Simulation summary

Q: What does DFT-PBEsol give for the band of the antisymmetric deformation of CH3 bonded to Ga (4 modes per cell) at the reacting site after the step O-SiMe3* + GaMe3 → O-GaMe2* + SiMe4 (earlier: SiMe3(NMe2) binds at O-H and loses NMe2 as HNMe2) on α-cristobalite SiO<sub>2</sub>(101) slab bearing 4.9 single silanols (≡Si-OH) per square nanometer of surface (1.6 nm² cell) (remark: such values missed their lab check in r2SCAN+rVV10; the product may have lower forms)?
A: The intensity-weighted average harmonic wavenumber is 1382 cm-1.